Computed values

Compound & Symmetry & System & Functional & Remark & Result \\
\hline
AlN (wurtzite), Gd content 16.7% of cation sites & - & (0001) film, biaxial strain ε = -3%, one quasi-random cation arrangement in an Al$_{40}$Gd$_8$N$_{48}$ cell & r²SCAN+rVV10 & - & cell volume per cation 22.15 Å^3; c/a axial ratio 1.667; average internal cell parameter u, in units of c 0.3751; average biaxial film stress σ$_f$ (compressive negative) -11.9 GPa \\
quartz (silicon dioxide) & P3$_2$21 & carbon incorporated on the oxygen sublattice, charge -1, C1 symmetry, atom: the defect's C, with 2 Si as neighbours & DFT (r2SCAN) & - & angle between two C–Si bonds at the central carbon atom 127 degrees \\
the reaction CH3CC* → CH2CC* + H* on Al-terminated Al3Ti(110) & - & - & optB88-vdW//rev-vdW-DF2 & the same calculation in rev-vdW-DF2 missed its lab check & barrier height from the adsorbed reactant to the transition state 1.30 eV \\
CH3CH2I adsorbed on Mo(110) precovered with 2.7 CH2CHCH2 per nm² & - & 1.12 nm² cell & rev-vdW-DF2 & this method missed its lab check on clean surfaces & binding energy to the surface (negative if bound) -1.10 eV; change in adsorbate binding energy from the clean surface (positive = weakened, negative = strengthened) 0.31 eV \\